According to PBEsol+D3, the neutral point defect v_Na in ordered K₂NaAlAs₁.₅P₀.₅ (space group P1) (relative to the pure elements, supercell of 24 atoms) (remark: doubtful: it includes the strain energy of another functional's geometry) has a defect formation energy of 1.67 eV.
According to DFT-PBEsol, Zr substituting for Sc in ScInN2 (space group R-3m) (under +1.2% of biaxial strain in the (0001) plane ({111} on the underlying cubic axes), 14.3% Zr) has a lattice constant a of 3.291 Å, a lattice constant c of 15.59 Å, a mean distance from the doped site to its 6 nearest neighbours of 2.247 Å and a change in volume per atom of 0.807 %.
At the PBE0@PBE level, a (100)-oriented surface of silica (SiO₂) (space group P2₁) (13.0 Å thick layer) shows an ionization potential of 8.58 eV. As measured, SiO2 (amorphous) has an ionisation energy of 9.4 eV.
At the WC level, the neutral point defect v_O (site 2 of 4) in ordered Hf₀.₅Ti₀.₅O₂ (space group C2/m) (relative to the pure elements, supercell of 36 atoms) (remark: doubtful: it includes the strain energy of another functional's geometry) shows a defect formation energy of 6.01 eV.
At the DFT-PBEsol level, Co₃Fe₂MnP₃ (space group Amm2) (remark: doubtful: the average over energy may be far from the value at the Fermi level itself, and can even change the other way) shows a density of states within about 0.4 eV of the Fermi level of 0.638 states/eV per atom and a spin polarisation near the Fermi level of -41.52 %.
According to DFT-PBE, the (0001) surface of Ti3Al (space group P63/mmc) (11.5 Å film) has a work function of 4.32 eV.
At the DFT-PBEsol level, the point defect Cu_Ge in ordered Sn₀.₅Ge₀.₅Se₀.₅Te₀.₅ (space group Pmm2) (ε_biaxial = -0.75%, strain plane (001) in the ordered-cell basis, Cu doping level 12.5%) shows a theoretical gap between filled and empty levels of 0.000 eV.
At the PBE+D3 level, the (11-20) surface of CaCd2P2 (space group P-3m1) (8.5 Å film) shows an ionization potential of 4.20 eV.
At the DFT (LDA) level, a (112̄0)-oriented surface of ordered Mg₀.₅Zn₀.₅O (space group P3m1) (8.2 Å thick layer) (remark: doubtful: it includes the strain energy of another functional's geometry) shows a surface energy of 1.49 J/m².
At the DFT-r2SCAN level, the point defect P_S (next to 1 Ca and 3 Cd) in ordered Cd₀.₅Hg₀.₅CaS₂ (space group P3m1) (doped with 6.25% phosphorus) shows a theoretical gap between filled and empty levels of 0.623 eV.
At the DFT-PBEsol level, the point defect Ta_Nb in D0a Ni₃Nb (1 of 8 replaced) shows a substitution energy of -0.21 eV.
At the DFT-PBEsol level, SnPbCs₂I₅Br (space group Pmmm) shows a density of 4.699 g/cm³, a mean distance to the nearest neighbour of 3.283 Å, a lattice constant a of 6.024 Å, a lattice constant b of 6.181 Å, a lattice constant c of 12.40 Å and a mean distance from Br to its 2 nearest neighbours of 3.012 Å.
According to DFT-PBE, a (110)-oriented surface of delta′-dititanium nitride (5.8 Å thick layer) has a theoretical band gap of 0.00 eV.
According to DFT (LDA), the (0001) surface of Co2Ni (space group P-3m1) (6.0 Å film) has a theoretical band gap of 0.00 eV.
At the r2SCAN+D3(BJ) level, the neutral point defect v_S in ordered AlSe₀.₇₅S₀.₂₅ (space group P3m1) (relative to the pure elements, supercell of 32 atoms) shows a defect formation energy of 4.43 eV.
At the PBE0@PBE level, the (001) surface of Ge2Si3 (space group C2/m) (10.6 Å film, hydrogen-capped) shows a theoretical smallest direct gap of 2.442 eV.